Calculated properties

| crystal | symmetry | functional | remark | heat of formation [eV per atom] |
|---|---|---|---|---|
| BaCdSe2O6 | R-3 | SevenNet-0+D3(BJ) (machine-learned potential) | - | -1.52 |
| Sn5Ge2Si3 | R3m | LDA | - | 0.17 |
| Cs3WO3F3 | R3 | r2SCAN+D3(BJ) | - | -2.77 |
| Ti5W | P-1 | PBEsol | - | 0.01 |
| CuHg2GaSe4 | I-4 | LDA | - | -0.32 |
| TlK4CuO2S | P4/mmm | HSE06 | - | -0.92 |
| LaNdRh4Pt6 | Immm | PET-OMat-S (machine-learned potential) | - | -0.61 |
| Zr2Cu2GaAl | P-6m2 | SG4 | - | -0.43 |
| SrZnO2 | Cmcm | BEEF-vdW | - | -2.17 |
| VNO5 | P4/nmm | RPA@r2SCAN | - | -0.82 |
| MgZnSn2P3Sb | P1 | LDA | - | -0.16 |
| Ge5Sb3 | Pm-3m | HSE06 | - | 0.29 |
| MgLaAu2Zn2 | P-3m1 | rSCAN | doubtful: it includes the strain energy of another functional's geometry | -0.60 |
| Sc2In2GaN5 | R-3m | MACE-MPA-0 (machine-learned potential) | - | -0.66 |
| Ba2AlGeP | P21/m | PET-OMAD-S (machine-learned potential) | - | -0.72 |
| CsLiZnF6 | P312 | HSE06 | - | -1.86 |